4H-SiC, gallium atom occupying a silicon lattice site adjacent to a magnesium atom occupying a silicon lattice site, 4H phase, S = 3/2 center at the Si h site and Si k site, net charge 0 e, local symmetry close to Cs by PBEsol on HSE06 geometries => combined contribution of all carbon atoms to the net spin magnetisation 2.66 electrons, combined contribution of all gallium atoms to the net spin magnetisation 0.02 electrons, combined contribution of all magnesium atoms to the net spin magnetisation 0.12 electrons, combined contribution of all silicon atoms to the net spin magnetisation 0.20 electrons